{"formula": "Cu2InGa4", "sg": "C2/m", "case": "+3% biaxial strain in the (100) plane, other dimensions held", "xc": "DFT (r2SCAN)", "density of states within about 0.2 eV of the Fermi level [states/eV per atom]": 0.331, "mean in-plane stress, positive in tension [GPa]": 4.132}
{"formula": "Sc3FeIn", "sg": "Pm-3m", "xc": "PBEsol+SOC", "density of states within about 0.2 eV of the Fermi level [states/eV per atom]": 0.852}
{"formula": "monoclinic gallium telluride (Ga3Te4)", "sg": "C2/m", "xc": "DFT-PBEsol", "density of states within about 0.2 eV of the Fermi level [states/eV per atom]": 0.238}
{"formula": "Ta", "sg": "Pm-3n", "xc": "TPSS", "density of states within about 0.2 eV of the Fermi level [states/eV per atom]": 0.910}